Calculated properties

r²SCAN gives Hg₈SeTe₇ (Pmm2, No. 25) a theoretical electronic band gap of 0.00 eV. r2SCAN+D3(BJ) predicts that C₈H₆F₃NO (P1̄, No. 2) (3 GPa) (remark: without LO-TO splitting) has a maximum zone-center phonon frequency (no LO-TO splitting) of 3461 cm^-1.